Calculated properties

We ran PET-OMat-S (machine-learned potential) on a (0 0 1)-oriented surface of Ag2CO3 (P21/m) (film thickness 14.8 Å) and found that its surface energy is 0.3 J/m2.